{"formula": "Ru2Zn11In", "sg": "P1, No. 1", "case": "near pair", "xc": "OFR2", "density of states within about 0.4 eV of the Fermi level [states/eV per atom]": 0.377}
{"formula": "Cs2AgAs", "sg": "Cmcm", "case": "neutral Cu interstitial, 32-atom cell", "xc": "r2SCAN", "largest shift of a host atom [Å]": 0.365}